{"formula": "electron-impact cracking of Ir(CO)3(NO) gas to Ir(CO)3⁺ + NO + 2e⁻", "xc": "ωB97M-V//ωB97X-D3(BJ)", "remark": "not checked against measurements; far from the other functionals", "0 K thermochemical threshold energy [eV]": 9.27}
{"formula": "hydroxylated monoclinic HfO2(-111), with 2.3 terminal OH and 2.3 bridging OH per nm²", "case": "surface Hf atom (bonded to 6 O, and to O of the adsorbate; 1.9 Å below the adsorbate-free surface's top heavy atom; one of 2 alike) beside intact adsorbed CoCp(CO)2, coverage 0.76 per nm²", "xc": "PBEsol ΔSCF on r2SCAN+rVV10 geometries", "remark": "its lab check passed, but had no case like this; its calibration, in a metal, may not carry over; a bond of the surface opens; less sure, as electrons probably drifted into a level that the hole pulls down; less sure for a transition metal in a compound", "Hf 4f7/2 binding energy (referenced to the vacuum level of the adsorbate-free surface, calibrated to one measured line) [eV]": 21.11}
{"formula": "Cr-substituted m-phase Hf0.5Zr0.5O2 (P21/c) with a Cr cation fraction of 12.5% and a compensating O-vacancy fraction of 3.12%", "case": "no applied stress, one SQS realization with cell contents Hf14Zr14Cr4O62", "xc": "r2SCAN+rVV10", "volumetric mass density [g/cm³]": 7.624, "effective frequency of the polar phonons [cm⁻¹]": 354}
{"formula": "amorphous InGaZnO4", "case": "Zn atom (bonded to 4 O; 2.95 Å from the defect) at interstitial H (charge -1; as a hydroxyl; nearest metals Zn at 2.4 Å, Zn at 2.5 Å, In at 2.6 Å, Zn at 3.0 Å and Ga at 3.4 Å)", "xc": "r²SCAN", "remark": "not checked against measurements; a learned potential made the glass; metals trap two of the electrons, and in HSE06 such forms are almost never as stable as charge +1; without the cell's charged background, about 0.2 eV higher per unit of positive charge; with the core hole its sign may differ", "initial-state Zn 1s core-level binding energy shift relative to the Zn average in the defect-free film [eV]": -0.54, "initial-state zinc 1s core-electron binding energy minus that of the same atom without the defect [eV]": -0.61}
{"formula": "clean Mo(110) surface", "case": "full inhibitor layer of ethanol (bound by EtOH → C2H5O* + ½ H2), lateral cell area 1.54 nm², 5.9 molecules per square nanometre", "xc": "r2SCAN+rVV10", "widest opening diameter with the most weakly bound molecule removed [Å]": 2.2, "vdW surface coverage fraction": 0.95, "widest opening diameter [Å]": 1.1, "mean height of the topmost atoms of the molecules above the surface [Å]": 4.6}
{"formula": "Ta(NH2)(HF)F adsorbed on the N-terminated (10-11) surface of ε-TaN", "xc": "r2SCAN+rVV10//rev-vdW-DF2", "remark": "the same calculation in rev-vdW-DF2 missed its lab check", "formation energy w.r.t. Ta(s) + HF(g) + NH3(g) + H2(g) [eV]": -4.06}
{"formula": "ScAl7N8", "sg": "#8", "case": "Cr in an interstitial position, alloy with ordered site occupancies", "xc": "r2SCAN with HSE06 band edges", "remark": "a lower state may be missing; not converged with the cell's size; less sure for a partly filled d or f shell; the host's gap may be too narrow", "charge-state transition level (0/-1) referenced to the VBM [eV]": 4.73, "charge-state transition level (0/-1) under the CBM [eV]": 0.61}
{"formula": "the gas-phase dissociative electron attachment e⁻ + iBu → CH3CH(CH)CH3⁻ + H", "case": "parent molecule: isobutyl radical", "xc": "CCSD(T)//ωB97X-D3(BJ)", "remark": "not checked against measurements", "0 K thermochemical threshold energy [eV]": 3.96}
{"formula": "(2×1) phase of H-covered Si(001)", "case": "reaction Si2H6(g) + H* → Si2H5* + H2(g) (exchange with a surface group; the molecule's Si atom gives one of its own H atoms to the leaving group, and takes the surface's) at a surface Ge atom next to Ge, in-plane supercell area 2.36 nm²", "xc": "transition-state theory on HSE06-D3(BJ)//r2SCAN+rVV10", "remark": "not checked against measurements", "log₁₀ of the rate of crossing the barrier from the gas, per free site, in s⁻¹, at p = 1 Torr and T = 400 °C": -9.4, "log₁₀ of the rate of crossing the barrier from the gas, per free site, in s⁻¹, at p = 1 Torr and T = 600 °C": -6.3, "log₁₀ of the rate of crossing the barrier from the gas, per free site, in s⁻¹, at p = 1 Torr and T = 800 °C": -4.4, "log₁₀ of the rate of crossing the barrier from the gas, per free site, in s⁻¹, at p = 1 Torr and T = 1000 °C": -3.0, "log10 of the rate constant in s⁻¹ from the adsorbed state at 400 °C": -2.5, "log10 of the rate constant in s⁻¹ from the adsorbed state at 600 °C": 1.3}
{"formula": "an isolated pair of neutral S and Y atoms", "case": "lowest electronic state found, head-on collision, by centre-of-mass energy", "xc": "scalar-relativistic LDA", "remark": "not checked against measurements", "minimum internuclear distance at a collision energy of 1 eV [Å]": 1.679, "minimum internuclear distance at a collision energy of 3 eV [Å]": 1.631, "minimum internuclear distance at a collision energy of 10 eV [Å]": 1.507, "minimum internuclear distance at a collision energy of 30 eV [Å]": 1.305, "minimum internuclear distance at a collision energy of 100 eV [Å]": 1.035, "minimum internuclear distance at a collision energy of 300 eV [Å]": 0.778}
{"formula": "gaseous CClBrI2", "case": "name: bromochlorodiiodomethane", "xc": "binary-encounter-Bethe (BEB) theory on Hartree-Fock orbitals with an ωB97M-V threshold", "remark": "not checked against measurements", "total electron-impact ionization cross section at 70 eV [Å²]": 18.4, "total electron-impact ionization cross section at 100 eV [Å²]": 17.1, "total electron-impact ionization cross section at 200 eV [Å²]": 12.8, "total electron-impact ionization cross section at 500 eV [Å²]": 7.12, "total electron-impact ionization cross section at 1000 eV [Å²]": 4.23}
{"formula": "TaRuB", "sg": "#51", "case": "crystal structure from r²SCAN, cell edges b, c, a in order of increasing length", "xc": "LAK", "ρλ along the a axis at constant λ [×10⁻¹⁶ Ω m²]": 20.8, "resistivity–mean free path product for transport along b, constant-λ approximation [×10⁻¹⁶ Ω m²]": 6.51, "product of bulk resistivity and electron mean free path for current along c, with constant mean free path [×10⁻¹⁶ Ω m²]": 73.8, "constant-mean-free-path ρλ (harmonic mean over the three principal axes) [×10⁻¹⁶ Ω m²]": 13.9}